- gas-phase dissociation Ru(CO)3(thf) → Ru(CO)2(thf) + CO, thf: tetrahydrofuran: r2SCAN-D4//ωB97X-D3(BJ) (remark: not checked against measurements) bond dissociation energy at 0 K 1.84 eV
- gas-phase dissociation InMe(SMe) → In(SMe) + CH3: CCSD(T)//ωB97X-D3(BJ) (remark: not checked against measurements) bond dissociation energy at 0 K 0.82 eV
- unimolecular decomposition of SiOF(g) to SiO(g) and F(g): CCSD(T)//ωB97X-D3(BJ) (remark: not checked against measurements) bond dissociation energy at 0 K 3.54 eV
- gas-phase dissociation Zn(SMe)2 → Zn(SMe) + SMe: PBE0-D3(BJ)//ωB97X-D3(BJ) (remark: not checked against measurements) bond dissociation energy at 0 K 3.20 eV